Q: What does rev-vdW-DF2 give for surface-bound TiCl₄ on aluminum-terminated Al₃Ti(110)?
A: The shortest bond between an Ti atom of the adsorbate and an Ti atom of the surface is 2.78 Å, the shortest Ti–Al bond length between adsorbate and surface is 2.99 Å, the shortest Cl–Al bond length between adsorbate and surface is 2.35 Å and the d_Ti–Cl of the adsorbed species is 2.43 Å.

Q: What does rev-vdW-DF2 give for adsorbed TiF₃ on the Al-terminated γ-TiAl(110) surface?
A: The shortest bond between an Ti atom of the adsorbate and an Ti atom of the surface is 2.58 Å, the shortest Ti–Al bond length between adsorbate and surface is 2.77 Å, the shortest F–Al bond length between adsorbate and surface is 1.86 Å and the longest Ti–F bond in the adsorbed species is 2.02 Å.

Task: estimate the rev-vdW-DF2 result for Ti(HCl)CpNCl adsorbed on N/Ti-terminated TiN(100) (remark: some starts fell apart, so it may be short-lived).
Answer: shortest bond between an Ti atom of the adsorbate and an Ti atom of the surface 3.22 Å, shortest Cl–Ti bond length between adsorbate and surface 2.68 Å, shortest N–Ti bond length between adsorbate and surface 1.85 Å, longest Ti–C bond in the adsorbed species 2.47 Å, r_max(C–C), adsorbate-internal bonds 1.43 Å and longest Ti–Cl bond in the adsorbed species 2.66 Å